Calculated properties

wurtzite GaN (space group P6_3mc), F–Al complex (F_{N}–Al_{Ga}), charge +1, spin 1/2, about Cs symmetry, nucleus: Ga with 3 N at 1.94 Å, with the most spin
functional: HSE06
remark: this charge is never the stable one
quadrupole coupling eQVzz/h of ⁶⁹Ga: 36.1 MHz
field-gradient asymmetry η: 0.15
net spin on the atom (in its Voronoi cell): 0.335 electrons
net s spin on the atom (in its PAW sphere): 0.078 electrons
net p spin on the atom (in its PAW sphere): 0.125 electrons
net d spin on the atom (in its PAW sphere): 0.005 electrons

beta-Ga2O3, N–Ge complex (N_{O}–Ge_{Ga}), charge +1, spin 1/2, on the Ga site with 4 O at a mean 1.84 Å and the O site with 3 Ga at a mean 1.87 Å, about C1 symmetry, nucleus: Ga with 5 O at 1.94 to 2.09 Å and 1 N at 2.01 Å, 2.01 Å from the atom with the most spin
functional: PBEsol on HSE06 geometries
quadrupole coupling eQVzz/h of ⁶⁹Ga: 15.1 MHz
net spin on the atom (in its Voronoi cell): -0.004 electrons